{"formula": "trigonal Ta₂C", "sg": "P3̄m1", "case": "vacancy-assisted In migration, on the Ta sublattice, in a pair with one Ta vacancy", "xc": "RPBE on r²SCAN geometries", "remark": "not checked against measurements; activation energies built on it missed their lab check", "migration barrier within the (001) plane [eV]": 3.94, "E_m (3D), upper bound [eV]": 6.12, "energy of the highest solute–vacancy exchange transition state above the lowest-energy solute–vacancy pair [eV]": 1.84}
{"formula": "a-InGaZnO (In:Ga:Zn = 2:3:1)", "case": "In atom (bonded to 5 O; 3.16 Å from the defect) at an O vacancy holding one H (charge +1; as H on metal; the missing O was bonded to 1 In, 1 Ga and 1 Zn; nearest metals In at 1.7 Å, Zn at 2.1 Å, Ga at 2.4 Å, In at 3.2 Å and In at 3.4 Å)", "xc": "HSE06 on r²SCAN geometries", "remark": "such values missed their lab check, which had only other elements; a learned potential made the glass; includes a lasting rearrangement of the glass; the sign means little, as η is near 1", "QCC C_Q for In-115 [MHz]": -149}
{"formula": "amorphous InGaZnO₄ slab bearing 6.9 OH per square nanometer of surface", "case": "band of the bend of OH bonded to Ga and In (the higher in wavenumber of 2 such; one mode per cell) at the reacting site after the step O-H* + TiCl4 → O-TiCl3* + HCl, supercell cross-section 1.2 nm²", "xc": "DFT (PBEsol)", "remark": "such values missed their lab check in r2SCAN+rVV10; one small patch, and a learned potential made the glass; the product may have lower forms", "harmonic vibrational wavenumber ν̃ [cm⁻¹]": 1004}
{"formula": "gas-phase proton-transfer ligand exchange between WO₂Cl₂ and CH₃C(O)OH forming WO₂(CH₃C(O)O)Cl + HCl", "xc": "r²SCAN-D4//ωB97X-D3(BJ)", "remark": "the same calculation in ωB97M-V missed its lab check on transition metals' reaction enthalpies", "Δ_rH(298 K) [kJ/mol]": -0.6}
{"formula": "Ti(N(CH3)2)2Cl2 adsorbed on Al-terminated Al3Ti(110) precovered with 2.9 N(CH3)2 per nm²", "case": "cell cross-section 1.4 nm^2", "xc": "r²SCAN+rVV10//rev-vdW-DF2", "remark": "the same calculation in rev-vdW-DF2 missed its lab check on clean surfaces; the layer rearranges into a higher form than its reference, and a lower one may exist", "E_ad (negative = bound) [eV]": -0.80, "change in E_ads with respect to the pristine surface (positive = less strongly bound) [eV]": 1.50}
{"formula": "substitutional Ga on the Ti site in amorphous Ti₄₇N₃₃O₂₀", "case": "site-averaged", "xc": "PBEsol on r²SCAN geometries", "remark": "not checked against measurements; a learned potential made the glass", "substitution energy relative to bulk Ga and bulk Ti [eV]": 3.91}
{"formula": "β-Si₃N₄(0001) surface with 6.0 NH₂/nm² and 6.0 NH/nm²", "case": "reaction N-H* + Al2Me6 → N-Al2Me5* + CH4 (first ligand exchange), slab area 1.50 nm² per cell", "xc": "transition-state theory on r²SCAN+rVV10", "remark": "this method missed its lab check on barriers; a lower path may exist", "log10(k/s⁻¹) from the adsorbed state at 100 °C": -4.1, "log10(k/s⁻¹) from the adsorbed state at 200 °C": -0.4, "log10(k/s⁻¹) from the adsorbed state at 300 °C": 1.9, "log10(k/s⁻¹) from the adsorbed state at 400 °C": 3.6}
{"formula": "trigonal Ni₂Al₃", "sg": "P3̄m1", "case": "V_Ni–N complex, nitrogen with 4 Al in its first coordination shell", "xc": "DFT (r2SCAN)", "N vibrational energy ħω (lowest of three modes, frozen host lattice) [meV]": 51, "ħω_2 of N in the frozen host (ω_1 ≤ ω_2 ≤ ω_3) [meV]": 51, "highest N vibrational frequency ħω in the rigid-lattice approximation [meV]": 79}